Calculated properties

- bare (100)-oriented copper surface, ordered monolayer of the carboxylic acid C7H6O2 (R-COOH → RCOO* + ½ H2, R = phenyl): optB88-vdW on rev-vdW-DF2 geometries (remark: this kind of calculation missed its lab check) energetically most favorable coverage on a per-molecule basis (out of 3.94, 4.51 and 5.26) 5.26 molecules/nm²
- clean alpha-Al<sub>2</sub>O<sub>3</sub> (0001), ordered monolayer of the sulfonic acid C4H10O3S (R-SO3H → RSO3* + H*, R = butyl, H* on a surface anion): rev-vdW-DF2 (remark: this kind of calculation missed its lab check) energetically most favorable coverage on a per-molecule basis (out of 2.56, 3.41 and 5.11) 2.56 molecules/nm²
- adsorbate-free monoclinic HfO<sub>2</sub>(001) surface, ordered monolayer of the thiol C11H24S (R-SH → RS* + H*, R = undecyl, H* on a surface anion): r²SCAN+rVV10 on rev-vdW-DF2 geometries (remark: this kind of calculation missed its lab check; at one density or more, includes a rearrangement of the surface) grafting density σ with the lower energy per molecule (tested at 2.53 and 3.79) 3.79 molecules/nm²
- bare Cu<sub>2</sub>O(111) surface, ordered monolayer of the thiol C6H6S (R-SH → RS* + H*, R = phenyl, H* on a surface anion): optB88-vdW on rev-vdW-DF2 geometries (remark: this kind of calculation missed its lab check; a non-stoichiometric surface may be more stable; at one density or more, the molecules pull a cation off the surface, and may etch it; at one density or more, includes a rearrangement of the surface) grafting density σ with the lower energy per molecule (tested at 3.23 and 4.84) 3.23 molecules/nm²